First-principles data

Tb5Dy3N8 in R-3m was studied in r²SCAN shifted to the HSE06 gap, where its n∞ equals 3.18, its ε∞ equals 10.1, its RI at 589 nm equals 2.87, its optical birefringence (λ → ∞) equals 0.001, its Δn at 589 nm equals 0.004 and its direct absorption onset at α = 1 μm⁻¹ equals 1.08 eV.
CuFeIBr3 in P1 was studied in r²SCAN+U+rVV10 shifted to the HSE06 gap, where its n∞ equals 2.30, its ε∞ equals 5.30, its RI at 589 nm equals 3.58, its optical birefringence (λ → ∞) equals 0.167, its Δn at 589 nm equals 0.684 and its direct absorption onset at α = 1 μm⁻¹ equals 2.00 eV.
Within r²SCAN+rVV10 shifted to the HSE06 gap, Ga4SbAs3 in P-43m is found to have a n∞ of 3.45, an ε∞ of 11.9, a RI at 589 nm of 4.03, a direct absorption onset at α = 1 μm⁻¹ of 0.89 eV, a theoretical absorption onset relative to the band gap of 0.06 eV and a direct absorption onset at α = 10 μm⁻¹ of 2.28 eV.
Within r²SCAN+U+rVV10 shifted to the HSE06 gap, K3Na3CoBr8 in R-3m is found to have a n∞ of 1.67, an ε∞ of 2.79, a RI at 589 nm of 1.70, an optical birefringence (λ → ∞) of 0.005, a Δn at 589 nm of 0.005 and an Abbe number (νd) of 34.
Within r²SCAN shifted to the HSE06 gap, PbPa2MoO8 in Cmmm is found to have a n∞ of 2.33, an ε∞ of 5.41, a RI at 589 nm of 2.53, an optical birefringence (λ → ∞) of 0.380, a Δn at 589 nm of 0.551 and a direct absorption onset at α = 1 μm⁻¹ of 2.14 eV.
NaPuSnCl6 in P-31c was studied in r²SCAN+rVV10 shifted to the HSE06 gap, where its n∞ equals 1.81, its ε∞ equals 3.28, its RI at 589 nm equals 1.85, its optical birefringence (λ → ∞) equals 0.026, its Δn at 589 nm equals 0.027 and its Abbe number (νd) equals 30.
Mn2TiF8 in C2/m was studied in r²SCAN+U shifted to the HSE06 gap, where its n∞ equals 1.62, its ε∞ equals 2.64, its RI at 589 nm equals 1.65, its optical birefringence (λ → ∞) equals 0.046, its Δn at 589 nm equals 0.051 and its Abbe number (νd) equals 30.
C18H12Cl2N2O in P-1 was studied in r²SCAN+rVV10 shifted to the HSE06 gap, where its n∞ equals 1.92, its ε∞ equals 3.68, its RI at 589 nm equals 2.03, its optical birefringence (λ → ∞) equals 0.519, its Δn at 589 nm equals 0.659 and its Abbe number (νd) equals 8.3.